We ran vdW-DF2 on TaVGe (Pnma, #62) and found that its mean density of states in a window of roughly ±0.4 eV centred on EF is 0.476 states/eV per atom.
We ran DFT-r2SCAN on a neutral Al-on-Zr antisite in Zr3CoPtNiAl3 (P3) (27-atom cell) and found that its mean density of states in a window of roughly ±0.4 eV centred on EF is 0.463 states/eV per atom.
We ran DFT-r2SCAN on a neutral nitrogen monovacancy in Sc4SnN2S (P-6m2, #187) (32-atom cell) and found that its mean density of states in a window of roughly ±0.4 eV centred on EF is 0.410 states/eV per atom.
When a neutral Nb vacancy (site 4 of 5) in Ta2Nb9 (C2/m) (33-atom cell) is calculated with r2SCAN+rVV10, the mean density of states in a window of roughly ±0.4 eV centred on EF is 1.286 states/eV per atom.
When Zr substituting for Ca in CaLaAl2Si2 (P-3m1) (1 in 4) is calculated with DFT-PBEsol, the mean density of states in a window of roughly ±0.4 eV centred on EF is 0.382 states/eV per atom.
We ran DFT-r2SCAN on a neutral tungsten antisite on the tantalum site (site 1 of 2) in V2WTa2C5 (R3m, #160) (40-atom cell) (remark: doubtful: the cells may differ in a second way, such as a distortion that only some of them made, so their differences needn't come from the stated change) and found that its mean density of states in a window of roughly ±0.4 eV centred on EF is 0.441 states/eV per atom.
We ran DFT-r2SCAN on In substituting for Ga in Sc2ZnGa (P4/mmm) (1 in 8) and found that its mean density of states in a window of roughly ±0.4 eV centred on EF is 0.588 states/eV per atom.
When Ga substituting for Mo in A15 Mo3Si (Pm-3n) (1 in 24) is calculated with DFT-HSE06, the mean density of states in a window of roughly ±0.4 eV centred on EF is 0.389 states/eV per atom.
When a gold substitutional on cobalt in CoNiCuSi (F-43m, #216) (1 in 8) is calculated with DFT-PBEsol, the mean density of states in a window of roughly ±0.4 eV centred on EF is 0.620 states/eV per atom, the spin polarisation near the Fermi level is -3.74 % and the maximum spin magnetic moment on a single atom is 0.373 μ_B.
We ran DFT-HSE06 on Au3Ag2Sn3 (P63/mcm, #193) and found that its mean density of states in a window of roughly ±0.4 eV centred on EF is 0.284 states/eV per atom.
When Ti substituting for Ca in CaMg8Pd4 (C2/m) (1 in 4) is calculated with BEEF-vdW, the mean density of states in a window of roughly ±0.4 eV centred on EF is 0.443 states/eV per atom, the spin polarisation near the Fermi level is 5.23 %, the total spin moment per cell is 2.644 μ_B and the maximum spin magnetic moment on a single atom is 1.556 μ_B.
When a zinc substitutional on platinum in PtAg3 (Pm-3m, #221) (1 in 8) is calculated with vdW-DF2, the mean density of states in a window of roughly ±0.4 eV centred on EF is 0.265 states/eV per atom.
When a neutral selenium monovacancy (next to 1 Sn and 2 Ta) in TaSn3S4Se4 (P2/m, #10) (24-atom cell) is calculated with HSE06+D3(BJ), the mean density of states in a window of roughly ±0.4 eV centred on EF is 0.140 states/eV per atom.
When a neutral niobium monovacancy in PbNbO3 (Pm-3m, #221) (40-atom cell) is calculated with OFR2, the mean density of states in a window of roughly ±0.4 eV centred on EF is 0.262 states/eV per atom.
When Sr3Zn11 (Immm, #71) is calculated with DFT-r2SCAN, the mean density of states in a window of roughly ±0.4 eV centred on EF is 0.383 states/eV per atom, the VRH shear modulus G is 26.21 GPa, the modulus of elasticity (Hill average) is 67.55 GPa and the Poisson's ratio (Hill) is 0.289.
We ran r2SCAN+SOC on BaInP (Pnma, #62) and found that its mean density of states in a window of roughly ±0.4 eV centred on EF is 0.166 states/eV per atom.
When a molybdenum substitutional on hafnium in HfMn (Fd-3m, #227) (1 in 12) is calculated with DFT (LDA), the mean density of states in a window of roughly ±0.4 eV centred on EF is 1.323 states/eV per atom, the total spin moment per cell is 0.001 μ_B and the maximum spin magnetic moment on a single atom is 0.000 μ_B.
When a neutral indium antisite on the niobium site in NbFe2In (Fm-3m, #225) (32-atom cell) is calculated with DFT-HSE06, the mean density of states in a window of roughly ±0.4 eV centred on EF is 0.339 states/eV per atom.
We ran AM05 on Ti12Zn2AlGa (Fm-3, #202) and found that its mean density of states in a window of roughly ±0.4 eV centred on EF is 1.206 states/eV per atom.
We ran rMS-RPBEl on Sr3Pd7In2 (R-3m, #166) and found that its mean density of states in a window of roughly ±0.4 eV centred on EF is 0.426 states/eV per atom.
We ran HLE17 on A15 V3Ir and found that its mean density of states in a window of roughly ±0.4 eV centred on EF is 1.040 states/eV per atom.
When a fluorine substitutional on oxygen in eta-Ti3Cu3O (1 in 4) is calculated with DFT-HSE06 (remark: doubtful: the average over energy may be far from the value at the Fermi level itself, and can even change the other way), the mean density of states in a window of roughly ±0.4 eV centred on EF is 0.646 states/eV per atom.
When HfZr5GaSb2 (Amm2, #38) is calculated with rSCAN, the mean density of states in a window of roughly ±0.4 eV centred on EF is 0.410 states/eV per atom.
We ran DFT-HSE06 on a neutral copper monovacancy (site 2 of 3) in Cu3Si (C2/m, #12) (32-atom cell) and found that its mean density of states in a window of roughly ±0.4 eV centred on EF is 0.246 states/eV per atom.